Si₃Ge (P-4m2) containing 1.5×10²¹ Tl atoms/cm³ in place of 12.5% of the Ge atoms, non-SOC calculation, ordered alloy host at its undoped r2SCAN lattice constants, periodic neutral impurity array / HSE06 on r2SCAN geometries (remark: this method missed its lab check) / calculated ΔEg (undoped host, same hole density, jellium background): -0.002 eV / optical mass of the pristine host at the same hole density with compensating jellium: 0.374 m0 / unscreened free-carrier plasma energy of the dopant-free host under p-type jellium doping to the same carrier concentration: 2.36 eV
SiGe (F-43m) with Zn on 1.56% of the Ge sites (3.7×10²⁰ cm⁻³), ordered alloy, periodic array of neutral dopants, at the undoped r2SCAN lattice, no spin-orbit coupling / r2SCAN meta-GGA (remark: the same calculation in HSE06 missed its lab check) / calculated ΔEg (undoped host, same hole density, jellium background): 0.016 eV / optical mass of the pristine host at the same hole density with compensating jellium: 0.318 m0 / unscreened free-carrier plasma energy of the dopant-free host under p-type jellium doping to the same carrier concentration: 1.78 eV
Nb_Mg-doped MgZnO₂ (Pmc21) at 12.5% site fraction, 2.6×10²¹ Nb/cm³, non-SOC calculation, ordered alloy host at its undoped r2SCAN lattice constants, periodic neutral impurity array / TASK on r2SCAN geometries (remark: the same calculation in HSE06 missed its lab check) / calculated ΔEg (undoped host, same electron density, jellium background): -0.184 eV / absorption-edge blueshift for the pristine host with as many added electrons and a uniform compensating background: 1.350 eV / electron effective mass from the plasma frequency (undoped host in jellium, same n): 0.593 m0 / unscreened plasma frequency of the undoped host with the same number of electrons in a jellium background: 2.48 eV
GaSb (F-43m) with Si replacing 3.12% of the Ga atoms (5.5×10²⁰ cm⁻³), neutral dopants in a periodic supercell, lattice constants fixed at the undoped r2SCAN+rVV10 values, without SOC / r2SCAN meta-GGA (remark: the same calculation in HSE06 missed its lab check) / calculated ΔEg (undoped host, same electron density, jellium background): 0.000 eV
F-43m BAs with [Mg_B] = 1.1×10²¹ cm⁻³ (3.12% of B sites), neutral dopants in a periodic supercell, undoped r2SCAN lattice parameters, without SOC / HSE06 on r2SCAN geometries (remark: this method missed its lab check) / calculated ΔEg (undoped host, same hole density, jellium background): -0.014 eV / optical mass of the pristine host at the same hole density with compensating jellium: 0.350 m0 / unscreened free-carrier plasma energy of the dopant-free host under p-type jellium doping to the same carrier concentration: 2.12 eV
InAlP2 (P-4m2) with Cd on 3.12% of the In sites (3.4×10²⁰ cm⁻³), ordered alloy, periodic array of neutral dopants, at the undoped r2SCAN lattice, no spin-orbit coupling / r2SCAN meta-GGA (remark: the same calculation in HSE06 missed its lab check) / calculated ΔEg (undoped host, same hole density, jellium background): 0.014 eV / optical mass of the pristine host at the same hole density with compensating jellium: 0.590 m0 / unscreened free-carrier plasma energy of the dopant-free host under p-type jellium doping to the same carrier concentration: 0.892 eV
fluorine-doped c-SrTiO₃ (Pm-3m) (F on 2.08% of O sites, 1.0×10²¹ F atoms per cm³), neutral dopants in a periodic supercell, undoped r2SCAN lattice parameters, without SOC / r2SCAN meta-GGA (remark: the same calculation in HSE06 missed its lab check; forms that distort the whole host were lower) / calculated ΔEg (undoped host, same electron density, jellium background): 0.088 eV / electron effective mass from the plasma frequency (undoped host in jellium, same n): 0.740 m0 / unscreened plasma frequency of the undoped host with the same number of electrons in a jellium background: 1.40 eV
Si₃Ge (P-4m2) doped with bismuth to 3.8×10²⁰ cm⁻³ (1.04% of the silicon sites), ordered alloy host, neutral dopants in a periodic supercell, site with 2 Si and 2 Ge neighbors, lattice fixed at undoped r2SCAN values, C2v site, without spin-orbit coupling / r2SCAN meta-GGA (remark: the same calculation in HSE06 missed its lab check; another form is close in energy, and other methods may prefer it) / calculated ΔEg (undoped host, same electron density, jellium background): 0.000 eV
In-doped wurtzite CdSe (P6₃mc) with In on 2.78% of the Cd sites (4.9×10²⁰ cm⁻³), neutral dopants in a periodic supercell, lattice constants fixed at the undoped r2SCAN+rVV10 values, without SOC / r2SCAN meta-GGA (remark: the same calculation in HSE06 missed its lab check) / calculated ΔEg (undoped host, same electron density, jellium background): -0.014 eV / absorption-edge blueshift for the pristine host with as many added electrons and a uniform compensating background: 1.230 eV / electron effective mass from the plasma frequency (undoped host in jellium, same n): 0.332 m0 / unscreened plasma frequency of the undoped host with the same number of electrons in a jellium background: 1.42 eV
GaP (F-43m) with Mg on 6.25% of the Ga sites (1.5×10²¹ cm⁻³), periodic array of neutral dopants, at the undoped r2SCAN lattice, no spin-orbit coupling / TASK on r2SCAN geometries (remark: the same calculation in HSE06 missed its lab check) / calculated ΔEg (undoped host, same hole density, jellium background): 0.047 eV / optical mass of the pristine host at the same hole density with compensating jellium: 0.465 m0 / unscreened free-carrier plasma energy of the dopant-free host under p-type jellium doping to the same carrier concentration: 2.14 eV
wurtzite CdS (P63mc) with Ga on 6.25% of the Cd sites (1.2×10²¹ cm⁻³), periodic array of neutral dopants, at the undoped r2SCAN+rVV10 lattice, no spin-orbit coupling / LAK on r2SCAN geometries (remark: the same calculation in HSE06 missed its lab check) / calculated ΔEg (undoped host, same electron density, jellium background): -0.004 eV / absorption-edge blueshift for the pristine host with as many added electrons and a uniform compensating background: 1.518 eV / electron effective mass from the plasma frequency (undoped host in jellium, same n): 0.509 m0 / unscreened plasma frequency of the undoped host with the same number of electrons in a jellium background: 1.84 eV
heavily arsenic-doped ZnO (P63mc, 2.78% of the zinc replaced, 1.2×10²¹ dopant atoms/cm³), periodic neutral doping, host r2SCAN lattice, single mirror plane at the site, without spin-orbit coupling / TASK on r2SCAN geometries (remark: the same calculation in HSE06 missed its lab check; another form is close in energy, and other methods may prefer it) / calculated ΔEg (undoped host, same electron density, jellium background): -0.068 eV / absorption-edge blueshift for the pristine host with as many added electrons and a uniform compensating background: 1.225 eV / electron effective mass from the plasma frequency (undoped host in jellium, same n): 0.458 m0 / unscreened plasma frequency of the undoped host with the same number of electrons in a jellium background: 1.88 eV
Zn₂SnO₄ (P₄₁₂₂) doped with 3.1×10^21 cm^-3 Cl on O sites (6.25% substitution), periodic array of neutral dopants, site beside 3 Zn and 1 Sn, at the undoped r2SCAN lattice, no spin-orbit coupling / LAK on r2SCAN geometries (remark: the same calculation in HSE06 missed its lab check) / calculated ΔEg (undoped host, same electron density, jellium background): -0.020 eV / absorption-edge blueshift for the pristine host with as many added electrons and a uniform compensating background: 1.897 eV / electron effective mass from the plasma frequency (undoped host in jellium, same n): 0.571 m0 / unscreened plasma frequency of the undoped host with the same number of electrons in a jellium background: 2.73 eV
MgZnO₂ in space group Pmc2₁ with 3.12% Zr substitution on the Mg sublattice, 6.6×10²⁰ cm⁻³, non-SOC calculation, ordered alloy host at its undoped r2SCAN lattice constants, periodic neutral impurity array / r2SCAN meta-GGA (remark: the same calculation in HSE06 missed its lab check) / calculated ΔEg (undoped host, same electron density, jellium background): -0.030 eV / absorption-edge blueshift for the pristine host with as many added electrons and a uniform compensating background: 1.085 eV / electron effective mass from the plasma frequency (undoped host in jellium, same n): 0.504 m0 / unscreened plasma frequency of the undoped host with the same number of electrons in a jellium background: 1.90 eV
heavily oxygen-doped AlN (P63mc, 6.25% of the nitrogen replaced, 3.0×10²¹ dopant atoms/cm³), neutral dopants in a periodic supercell, undoped r2SCAN lattice parameters, without SOC / r2SCAN meta-GGA (remark: the same calculation in HSE06 missed its lab check) / calculated ΔEg (undoped host, same electron density, jellium background): -0.036 eV
beryllium-doped c-BN (F-43m) (Be on 6.25% of B sites, 5.3×10²¹ Be atoms per cm³), neutral dopants in a periodic supercell, undoped r2SCAN lattice parameters, without SOC / LAK on r2SCAN geometries (remark: the same calculation in HSE06 missed its lab check) / calculated ΔEg (undoped host, same hole density, jellium background): 0.107 eV / optical mass of the pristine host at the same hole density with compensating jellium: 0.758 m0 / unscreened free-carrier plasma energy of the dopant-free host under p-type jellium doping to the same carrier concentration: 3.11 eV
F-43m SiGe with [Cd_Si] = 1.5×10²¹ cm⁻³ (6.25% of Si sites), non-SOC calculation, ordered alloy host at its undoped r2SCAN lattice constants, periodic neutral impurity array / HSE06 on r2SCAN geometries (remark: this method missed its lab check) / calculated ΔEg (undoped host, same hole density, jellium background): 0.004 eV / optical mass of the pristine host at the same hole density with compensating jellium: 0.387 m0 / unscreened free-carrier plasma energy of the dopant-free host under p-type jellium doping to the same carrier concentration: 3.23 eV
AlAs (F-43m) with Se replacing 1.56% of the As atoms (3.4×10²⁰ cm⁻³), neutral dopants in a periodic supercell, undoped r2SCAN lattice parameters, without SOC / r2SCAN meta-GGA (remark: the same calculation in HSE06 missed its lab check) / calculated ΔEg (undoped host, same electron density, jellium background): -0.005 eV / electron effective mass from the plasma frequency (undoped host in jellium, same n): 0.376 m0 / unscreened plasma frequency of the undoped host with the same number of electrons in a jellium background: 1.12 eV
wz-CdSe (P6_3mc) with Cl substituting on 6.25% of the Se sites, 1.1×10²¹ cm⁻³, neutral dopants in a periodic supercell, lattice constants fixed at the undoped r2SCAN+rVV10 values, without SOC / HSE06 on r2SCAN geometries (remark: this method missed its lab check) / calculated ΔEg (undoped host, same electron density, jellium background): -0.128 eV / absorption-edge blueshift for the pristine host with as many added electrons and a uniform compensating background: 1.534 eV / electron effective mass from the plasma frequency (undoped host in jellium, same n): 0.433 m0 / unscreened plasma frequency of the undoped host with the same number of electrons in a jellium background: 1.87 eV
Ce-doped InGaZnO₄ (R3m, 11.1% of Zn sites substituted, 1.4×10²¹ cm⁻³), Ga and Zn on separate crystal planes, periodically arranged neutral dopants, cell fixed to the undoped r2SCAN one, spin-orbit interaction omitted / HSE06 on r2SCAN geometries (remark: this method missed its lab check) / calculated ΔEg (undoped host, same electron density, jellium background): -0.130 eV / absorption-edge blueshift for the pristine host with as many added electrons and a uniform compensating background: 1.257 eV / electron effective mass from the plasma frequency (undoped host in jellium, same n): 0.443 m0 / unscreened plasma frequency of the undoped host with the same number of electrons in a jellium background: 2.06 eV
2H-MoS2 (P63/mmc) with N on 2.08% of the S sites (7.7×10²⁰ cm⁻³), bulk layered crystal, periodic array of neutral dopants, at the undoped r2SCAN+rVV10 lattice, no spin-orbit coupling / r2SCAN on r2SCAN+rVV10 geometries (remark: the same calculation in HSE06 missed its lab check) / calculated ΔEg (undoped host, same hole density, jellium background): 0.009 eV / optical mass of the pristine host at the same hole density with compensating jellium: 0.860 m0 / unscreened free-carrier plasma energy of the dopant-free host under p-type jellium doping to the same carrier concentration: 1.11 eV
BP (F-43m) with Sn on 3.12% of the B sites (1.3×10²¹ cm⁻³), periodic array of neutral dopants, at the undoped r2SCAN lattice, no spin-orbit coupling / r2SCAN meta-GGA (remark: the same calculation in HSE06 missed its lab check) / calculated ΔEg (undoped host, same electron density, jellium background): -0.010 eV / electron effective mass from the plasma frequency (undoped host in jellium, same n): 0.413 m0 / unscreened plasma frequency of the undoped host with the same number of electrons in a jellium background: 2.11 eV